{"compound": "amorphous indium zinc oxide with an atomic In:Zn ratio of 1:1", "system": "O atom (bonded to 3 In and 1 Zn at 2.06 to 2.16 Å), defect-free, melt-quenched sample 5", "method": "r²SCAN", "remark": "such values missed their lab check; a learned potential made the glass", "¹⁷O quadrupole coupling constant (C_Q) [MHz]": -3.43, "quadrupolar asymmetry": 0.50}